DFT results

- Pb(N3)Br (space group Pnma): r²SCAN shear modulus 15.8 GPa, Young's modulus 39.8 GPa, Poisson ratio 0.26, density 5.73 g/cm³, hydrostatic bulk modulus 26.6 GPa, universal anisotropy index 1.3
- NiSiF6·6H2O (space group R-3): r2SCAN+U+rVV10 effective density of valence states at 300 K 1.1e+21 per cm³, distance to the next valence band of its spin 0.00 eV, distance to the valence top of the other spin 0.28 eV
- Zr-Ti-Au compound ZrTi2Au6 (space group #12): r²SCAN states at the Fermi level per eV per atom of its element (Zr 4d) 1.07, states at the Fermi level per eV per atom of its element (Ti 3d) 1.42, states at the Fermi level per eV per atom of its element (Au 5d) 0.086
- scandium aluminum chromium oxide Sc2AlCrO6 (space group #146): r2SCAN+U shear modulus 103 GPa, Young's modulus 264 GPa, Poisson ratio 0.28, density 4.32 g/cm³, hydrostatic bulk modulus 197 GPa, universal anisotropy index 0.18